Compound & Symmetry & Method & Remark & Enthalpy of formation [eV per atom] & observed \\
\hline
Hf2Ir intermetallic & I4/mcm, no. 140 & PET-MAD-S 1.6 (machine-learned potential) & - & -0.76 & - \\
HfTiSn2C4 & P3m1 & RPA@r2SCAN & - & 0.24 & - \\
rubidium iron sulfide RbFeS2 & C2/c, no. 15 & GAM & - & -0.70 & - \\
scandium lead germanide Sc4Pb3Ge & Cm, no. 8 & PET-OMAD-S (machine-learned potential) & - & -0.48 & - \\
mercury zinc selenide Hg3ZnSe4 & I-42m, no. 121 & PET-MAD-S 1.6 (machine-learned potential) & - & -0.40 & - \\
indium gallium aluminum phosphide In2Ga2AlP5 & Imm2, no. 44 & PET-OMat-S (machine-learned potential) & - & -0.38 & - \\
Al6N5P & P31m, no. 157 & PET-MAD-S 1.6+D3(BJ) (machine-learned potential) & - & -1.38 & - \\
Hf2VS2Se3Te & Cm, no. 8 & DFT-LDA & doubtful: it includes the strain energy of another functional's geometry & -1.06 & - \\
V4NbC4 & I4/m & PET-OMAD-S (machine-learned potential) & - & -0.61 & - \\
chalcostibite CuSbS2 & Pnma, no. 62 & BEEF-vdW & - & -0.30 & formation enthalpy -119 kJ/mol (298 K, EMF) \\
HfV2C3 & P-3m1 & LAK & - & -0.62 & - \\
InSeO3F & P21/m, no. 11 & mBEEF & doubtful: it includes the strain energy of another functional's geometry & -1.60 & - \\
Y2RhCdAl4 intermetallic & Amm2, no. 38 & HSE & doubtful: it includes the strain energy of another functional's geometry & -0.67 & - \\
NiAg2In4 intermetallic & R-3m, no. 166 & r2SCAN+rVV10 & - & 0.00 & - \\
MgAgScTe3 & Cm & BLYP+SOC & doubtful: it includes the strain energy of another functional's geometry & -0.86 & - \\
HfZrAg2 intermetallic & P4mm, no. 99 & RPA@r2SCAN & - & -0.11 & - \\